- rhombohedral PaAl₃ (space group R3̄m, No. 166): DFT-r2SCAN rigidity modulus 62 GPa, Young modulus 155 GPa
- Fe8Ga2C (space group Cmmm): DFT-r2SCAN rigidity modulus 49 GPa, Young modulus 133 GPa
- hexagonal ScSiB (space group P6₃/mmc, No. 194), treated as non-magnetic: DFT-r2SCAN rigidity modulus 115 GPa, Young modulus 273 GPa
- cubic Nd₂ZnGa (space group Fm3̄m, No. 225): DFT-r2SCAN rigidity modulus 31.3 GPa, Young modulus 79.8 GPa
- tetragonal Ti₂CO (space group I4₁/amd, No. 141): DFT-r2SCAN rigidity modulus 168.5 GPa, Young modulus 410 GPa
- cubic ScVAl₄ (space group F4̄3m, No. 216): DFT-r2SCAN rigidity modulus 85 GPa, Young modulus 197 GPa
- Al4Si2C5 (space group R-3m): DFT-PBE rigidity modulus 130 GPa, Young modulus 313 GPa
- EuCrN3 (space group Pm-3m): DFT-PBE rigidity modulus 81 GPa, Young modulus 214 GPa